- a-HfO2 with a surface OH coverage of 6.7 per nm², reaction [C2H5O]* + Hf(NEtMe)4 → NEtMe* + [C2H5O]Hf(NEtMe)3 (Hf(NEtMe)4 = tetrakis(ethylmethylamido)hafnium) at a full inhibitor layer of ethanol (bound by EtOH + OH* → C2H5O* + H2O; 5.9 per nm²), in-plane cell area 1.19 nm², pressure of the gas 10 Pa: transition-state theory on r2SCAN+rVV10 (remark: not checked against measurements; crowded by its periodic images; from a constrained structure, not a true saddle; one patch of a glass that a learned potential made; with estimated vibrations) Arrhenius Ea of the reaction from the adsorbed state at 250 °C 2.87 eV, base-10 logarithm of the Arrhenius A factor for reaction from the adsorbed precursor state in s⁻¹ at 250 °C 9.4, log10 of the rate constant from the adsorbed state in s⁻¹ at 250 °C -18.2
- bare Ru(0001) slab, bis(cyclopentadienyl)dimethylhafnium adsorbed on a full inhibitor layer of butanethiol (bound by BuSH → C4H9S* + ½ H2; 5.7 per nm²), in-plane cell area 1.57 nm², pressure of the gas 10 Pa: transition-state theory on rev-vdW-DF2//r2SCAN+rVV10 (remark: not checked against measurements; with estimated vibrations) log₁₀ of the equilibrium fractional surface coverage of the undissociated molecule at 250 °C, reactions excluded -10.1
- bare W(110) slab, tricarbonyl(cycloheptatriene)molybdenum adsorbed on a full inhibitor layer of butanal (bound by butanal → C4H7O* + ½ H2; 4.0 per nm²), slab cell with a surface area of 1.48 nm²: rev-vdW-DF2//r2SCAN+rVV10 (remark: not checked against measurements) energy of molecular adsorption, with negative values meaning bound -0.44 eV
- bare TiN(100), reaction Mo(CO)6 → Mo(CO)5* + CO* at a full inhibitor layer of bis(dimethylamino)dimethylsilane (bound by SiMe2(NMe2)2 → SiC4H12N* + C2H6N*; 1.1 per nm²), less one molecule per cell,, 1.78 nm² cell, gas at 10 Pa: transition-state theory on r2SCAN+rVV10 (remark: not checked against measurements; from a constrained structure, not a true saddle; its electronic state is in doubt; the product can fall back, so it assumes a further step that takes 1 s; with estimated vibrations) base-10 logarithm of the per-site net rate in s⁻¹ at 150 °C, assuming no competing reactions 3.1, base-10 logarithm of the per-site net rate in s⁻¹ at 250 °C, assuming no competing reactions 2.4, base-10 logarithm of the per-site net rate in s⁻¹ at 350 °C, assuming no competing reactions 1.5
- α-cristobalite SiO2(101) with a surface Si-H density of 4.9 nm⁻², reaction Si-H* + Hf(MeCp)2Me(OMe) → Si-Hf(MeCp)2(OMe)* + CH4 (Hf(MeCp)2Me(OMe) = methoxo(methyl)bis(methylcyclopentadienyl)hafnium), in-plane cell area 1.63 nm², pressure of the gas 10 Pa: transition-state theory on r2SCAN+rVV10 (remark: this method missed its lab check on sticking probabilities; with estimated vibrations) base-10 logarithm of the per-site net rate in s⁻¹ at 150 °C, assuming no competing reactions -18.6, base-10 logarithm of the per-site net rate in s⁻¹ at 250 °C, assuming no competing reactions -15.9, base-10 logarithm of the per-site net rate in s⁻¹ at 350 °C, assuming no competing reactions -14.0, base-10 logarithm of the per-site net rate in s⁻¹ at 450 °C, assuming no competing reactions -12.7
- bare Cu(100) slab, reaction Ru(tmm)(CO)3 → Ru(tmm)(CO)2* + CO* (Ru(tmm)(CO)3 = tricarbonyl(trimethylenemethane)ruthenium) at a full inhibitor layer of (dimethylamino)trimethylsilane (bound by SiMe3(NMe2) → SiC5H14N* + ½ H2; 2.0 per nm²), less one molecule per cell,, in-plane cell area 1.01 nm², pressure of the gas 10 Pa: transition-state theory on optB88-vdW//r2SCAN+rVV10 (remark: not checked against measurements; the product can fall back, so it assumes a further step that takes 1 s; with estimated vibrations) base-10 logarithm of the per-site net rate in s⁻¹ at 150 °C, assuming no competing reactions 3.4, base-10 logarithm of the per-site net rate in s⁻¹ at 250 °C, assuming no competing reactions 0.3, base-10 logarithm of the per-site net rate in s⁻¹ at 350 °C, assuming no competing reactions -1.8